First-principles data

compound, space group, case, theory, remark, result, expt.
ordered YSc₀.₅In₀.₅N₂, I4̄m2, -, r2SCAN, -, theoretical maximum bandgap in the neighbourhood of the Fermi energy 1.230 eV; theoretical highest occupied to lowest unoccupied eigenvalue gap 1.230 eV, -
Sc₂InN₃, I4/mmm, "neutral V_Sc defect, 30 atoms per supercell", r2SCAN, "doubtful: the moment doesn't fit the electron count, so bands are partly filled on this k-mesh", theoretical maximum bandgap in the neighbourhood of the Fermi energy 1.272 eV; theoretical highest occupied to lowest unoccupied eigenvalue gap 0.000 eV, -
lanthanum orthotantalate (LaTaO₄), Cmc2₁, "N_O defect (site 2 of 4), 1 in every 16 substituted", HSE06@PBE, -, theoretical maximum bandgap in the neighbourhood of the Fermi energy 2.179 eV; theoretical highest occupied to lowest unoccupied eigenvalue gap 2.008 eV; total magnetic moment per cell 1 μ_B; maximum local spin moment 0.246 μ_B, -
red copper oxide (Cu₂O), Pn3̄m, "neutral V_Cu defect, 24 atoms per supercell", PBEsol, doubtful, theoretical maximum bandgap in the neighbourhood of the Fermi energy 0.613 eV, undoped Cu2O (Pn-3m): band gap = 2.1 eV (298 K)